First-principles data

* ThNi2P2 (P4/nmm): r2SCAN meta-GGA σ_abs/V for a small spherical nanoparticle in water at λ = 400–700 nm 13 μm²/μm³, σ_abs/V for a small spherical nanoparticle in water at λ = 700–1350 nm 5.4 μm²/μm³
* monoclinic SrFeO2Cl (C2/m, monoclinic): HSE06 hybrid DFT largest magnitude of the magnetisation integrated over one Fe-centred atomic sphere 3.86 μB, largest magnitude of the magnetisation integrated over one O-centred atomic sphere 0.12 μB
* orthorhombic Ta6Nb5Ir (Immm, orthorhombic): r2SCAN meta-GGA σ_abs/V for a small spherical nanoparticle in water at λ = 400–700 nm 13 μm²/μm³, σ_abs/V for a small spherical nanoparticle in water at λ = 700–1350 nm 4.3 μm²/μm³
* monoclinic Ni2SiP (P2_1/c, monoclinic): r2SCAN meta-GGA ⟨q_Bader⟩(Ni) -0.10 e, ⟨q_Bader⟩(Si) 0.50 e, ⟨q_Bader⟩(P) -0.30 e
* tetragonal Ru4RhGa5 (P4/mmm, tetragonal): r2SCAN meta-GGA normalized volume derivative of the magnetic moment, (V/M)(dM/dV) 14.6, bulk modulus 222 GPa
* tetragonal Mg2Ag6Zn (P4_2/mnm, tetragonal): r2SCAN meta-GGA bulk resistivity times mean free path along the axis where the product is largest 15.6 ×10⁻¹⁶ Ω m²
* C16H18O3 (P21): r2SCAN+rVV10 me* at 25° from [101] 1.3 m0, conduction-band effective mass along b 1.7 m0
* Zr5Ir (C2/m): r2SCAN meta-GGA spectral width of the indefinite-permittivity range 0.00 eV, average interband dielectric loss factor ε″ over the 800–2500 nm band 46
* InGaThBr6 (P-31c): r2SCAN+rVV10 nearest-neighbour bond length d(Th–Br) 2.85 Å, nearest-neighbour bond length d(Ga–Br) 3.06 Å, nearest-neighbour bond length d(In–Br) 3.24 Å
* hexagonal ordered Rb0.5K0.5Se (P-62m, hexagonal): r2SCAN+rVV10 conduction-band effective mass 0.38 m0
* SrIr2Ga3 (Cmcm): r2SCAN meta-GGA spectral width of the indefinite-permittivity range 0.00 eV, average interband dielectric loss factor ε″ over the 800–2500 nm band 41
* KLiBe2F6 (C2/c): r2SCAN shifted to the HSE06 gap long-wavelength refractive index 1.37, optical dielectric constant 1.89, 589 nm refractive index 1.38, birefringence in the long-wavelength limit 0.003, optical anisotropy Δn (589 nm) 0.003, Abbe coefficient 140
* orthorhombic CaMgF4 (Cmc2_1, orthorhombic): r2SCAN meta-GGA electric field gradient Vzz at Ca 4.09 ×10²¹ V/m², EFG asymmetry parameter η at the Ca site 0.07, Ca quadrupolar coupling magnitude 4.03 MHz, highest pure quadrupole resonance frequency of calcium 0.863 MHz, electric field gradient Vzz at Mg -0.57 ×10²¹ V/m², EFG asymmetry parameter η at the Mg site 0.58
* monoclinic CrFe2GaN (C2/m, monoclinic): r2SCAN meta-GGA volume per atom 11.6 Å3/atom
* hexagonal Hf4InC2P (P-6m2, hexagonal): r2SCAN meta-GGA elastic modulus c11 303 GPa, elastic modulus c12 78.0 GPa, elastic modulus c13 88.6 GPa, elastic modulus c33 296 GPa, elastic modulus c44 109 GPa
* Li5Mn2CrO8 (C2/m): r2SCAN+U shifted to the HSE06 gap refractive index at 589 nm at 22° to the c axis 2.12, b-axis refractive index at 589 nm 2.31, n (λ = 589 nm, E at 13° to a) 2.38